According to HSE, TaNbAs2O10 (space group Amm2) (in the TaNbV2O10 lattice) has a calculated electronic band gap of 4.69 eV.

At the TASK level, IrAsTe (space group P213) (in the IrSbTe lattice) shows a calculated electronic band gap of 1.10 eV.